Calculated properties

## hydroxylated (0001) surface of hexagonal La₂O₃ with 10.0 OH groups per nm², I atom (in H2ISi; bonded to Si) of reacted SiH2I2 (split into H2ISi (on O) and I (on La)), adsorption density 0.83 nm⁻²
r2SCAN ΔSCF on r2SCAN+rVV10 geometries results
remark: not checked against measurements; one of several forms of this termination; the surface is metastable, as it has a lower form; other products may be lower; a little less sure, as it converged slowly
I 3d5/2 binding energy shift relative to I bonded to Si in gas-phase SiH₂I₂: -2.77 eV
final-state term of ΔBE(I 3d5/2) vs. gas-phase SiH₂I₂ (reference I bonded to Si): -0.99 eV